DFT results

When aqueous acid attack by H3O⁺ on cluster-modeled SiO2 (SiF3-OSi(OH)3) with hydrolytic Si-O bond rupture (3 further explicit waters, etchant at 1 mol/L, associative path) is calculated with PBE0-D3(BJ)/SMD//B3LYP-D4 (remark: this method missed its lab check; probably too high, as the hydronium must stay beside the bond), the ΔG(INT3, adduct) vs. separated reactants at 25 °C is 59.4 kJ mol⁻¹, the fourth transition-state free energy with respect to infinitely separated reactants (silicon–oxygen bond cleavage, 25 °C) is 68.4 kJ mol⁻¹ and the relative free energy of the product complex (PC) at 25 °C, with the sum of the isolated reactants set to zero is 45.6 kJ mol⁻¹.

We ran CCSD(T)//ωB97X-D3(BJ) on the reaction SiFI3(g) + e⁻ → SiFI2(g) + I⁻(g) (remark: not checked against measurements) and found that its 0 K thermochemical threshold energy is 0.00 eV.

When the reaction Si-CH3 + H2 → Si-H + CH4 of one molecule with one Si-CH3 bond in amorphous SiCN:H with a hydrogen content of 39 at.% (simulation cell Si36N22C28H54) (at one 1.87 Å bond picked as typical, with the attacked Si bonded to 1 H and 3 C, and the leaving C to 3 H and 1 Si at angles of 105°, 113° and 114° to the bond, in the product) is calculated with r2SCAN+rVV10 (remark: the glass is a bond-switching model), the attacked-Si Bader charge is 2.70 e and the net Bader charge on the reacting molecule's attacking H is -0.66 e.

We ran r2SCAN with HSE06 band edges on Ni at an interstitial site (Ni_i) in zinc-blende SiC (in the growth that favours it most, with chemical potentials relative to the elements of -0.49 eV for Ni) (remark: a lower state may be missing; not checked against measurements) and found that its defect formation energy at the valence band maximum (q = +2) is 3.34 eV, its defect formation energy at the valence band maximum (q = +1) is 3.52 eV, its defect formation energy at the valence band maximum (q = 0) is 4.21 eV and its defect formation energy at mid-gap is 4.21 eV.